MnTe in Fm-3m, spins ferromagnetic by PBE -> density of states within about 0.4 eV of the Fermi level 0.653 states/eV per atom, spin polarisation near the Fermi level -22.56 %, largest spin moment on one atom 4.228 μB [lab value: MnTe (NiAs type, P63/mmc): ordered moment = 5 μB (for Mn)]
MoNbO$_5$ in Amm2, -0.75% (001) biaxial strain by CHGNet 0.3.0 (machine-learned potential) -> volume 14.0 Å³ per atom